DFT results

With PBEsol, we obtain for Cu2ZnSiS3Te (space group Cm) a calculated smallest direct gap of 0.797 eV.
With HSE06, we obtain for a KHSeO3(110) slab (space group P-1, no. 2) (10.0 Å thick) a calculated smallest direct gap of 5.682 eV.